Computed values

Crystal  Space group  Functional  Result
ZrMn6AlIn5  #187  PET-OMat-S (machine-learned potential)  E_f 0.01 eV per atom
U2SiGeO8  #82  r2SCAN  highest spin moment of any atom 1.986 μ_B